{"formula": "orthorhombic Ti5Si2P2", "sg": "Cmce", "xc": "r2SCAN", "formation enthalpy [eV/atom]": -1.08}
{"formula": "rhombohedral Ni2NaAtO6", "sg": "R3", "xc": "r²SCAN+U", "hole effective mass in the ab plane [mₑ]": 12, "hole effective mass along the c axis [mₑ]": 22}